Compound & Space group & Case & Theory & Density of states within about 0.4 eV of the Fermi level [states/eV per atom] \\
\hline
Pt2Ta2ZrSe10 & P-3m1, trigonal & v(Se)× (site 5 of 5), 45 atoms/cell & LDA & 0.362 \\